First-principles data

Sm$_2$SbO$_2$ (space group I4/mmm), (101)-oriented surface, 3.7 Å thick layer by DFT-PBEsol -> DOS near E$_F$ (about ±0.2 eV) 3.377 states/eV per atom, near-E$_F$ spin polarization 89.30 %, largest local spin magnetic moment μ$_{spin}$ 5.148 Bohr magnetons
Pt4Au5 (space group I4/mmm), (110) surface, 12.1 Å film by DFT-PBEsol (remark: doubtful) -> DOS near E$_F$ (about ±0.2 eV) 0.804 states/eV per atom
Ru5Ni3 (space group P3m1), (11-20) surface, 5.3 Å film by DFT (r2SCAN) (remark: doubtful) -> DOS near E$_F$ (about ±0.2 eV) 1.155 states/eV per atom, near-E$_F$ spin polarization -23.42 %, largest local spin magnetic moment μ$_{spin}$ 1.364 Bohr magnetons
CoIn$_6$Bi$_2$ (space group P-62m), (10-10)-oriented surface, 6.9 Å thick layer by DFT-PBEsol (remark: doubtful) -> DOS near E$_F$ (about ±0.2 eV) 0.605 states/eV per atom
ZrInSn (space group Cmcm), (001)-oriented surface, 4.2 Å thick layer by DFT (r2SCAN) (remark: doubtful) -> DOS near E$_F$ (about ±0.2 eV) 0.336 states/eV per atom
LaAlSi$_2$ (space group P-3m1), (11-20)-oriented surface, 8.3 Å thick layer by DFT-PBEsol -> DOS near E$_F$ (about ±0.2 eV) 0.411 states/eV per atom
ordered Sr$_{0.5}$Ca$_{0.5}$NbO$_3$ (space group I-42m), (100)-oriented surface, 11.2 Å thick layer by r2SCAN+rVV10 -> DOS near E$_F$ (about ±0.2 eV) 0.375 states/eV per atom
FeAl (space group Imma), (001)-oriented surface, 12.2 Å thick layer by hybrid DFT (HSE06) -> DOS near E$_F$ (about ±0.2 eV) 0.218 states/eV per atom, near-E$_F$ spin polarization -1.76 %, largest local spin magnetic moment μ$_{spin}$ 2.996 Bohr magnetons
AuAgSn$_2$ (space group P2$_1$/m), (010)-oriented surface, 6.5 Å thick layer by BEEF-vdW (remark: doubtful) -> DOS near E$_F$ (about ±0.2 eV) 0.405 states/eV per atom
Zr2Mo3Si4 (space group P21/c), (010) surface, 13.4 Å film by DFT (r2SCAN) -> DOS near E$_F$ (about ±0.2 eV) 0.555 states/eV per atom
TiAg2Al, (110) film, about 8 Å thick by DFT-PBEsol (remark: doubtful) -> DOS near E$_F$ (about ±0.2 eV) 0.794 states/eV per atom, near-E$_F$ spin polarization 15.03 %, largest local spin magnetic moment μ$_{spin}$ 1.211 Bohr magnetons
Ag4Al3 (space group R-3m), (11-20) surface, 5.8 Å film by DFT (LDA) (remark: doubtful) -> DOS near E$_F$ (about ±0.2 eV) 0.315 states/eV per atom
Rh8Ni (space group I4/mmm) by r2SCAN+rVV10 -> DOS near E$_F$ (about ±0.2 eV) 1.483 states/eV per atom
Sr$_3$RhIn$_3$Sn$_2$ (space group P-62m), (10-10)-oriented surface, 13.3 Å thick layer by HISS -> DOS near E$_F$ (about ±0.2 eV) 0.516 states/eV per atom
Hf$_2$TaSe$_3$Te$_3$ (space group Cm) by rVV10 -> DOS near E$_F$ (about ±0.2 eV) 0.413 states/eV per atom
Ag$_3$Cu (space group P-6m2) by r2SCAN+D4 -> DOS near E$_F$ (about ±0.2 eV) 0.276 states/eV per atom, average Fermi velocity 13.00 10⁵ m/s